Computed values

| Crystal | Space group | System | Method | Ionization potential [eV] |
|---|---|---|---|---|
| zirconium oxide(1 0 0) surface | #12 | t$_{film}$ = 6.3 Å | DFT-PBEsol | 7.56 |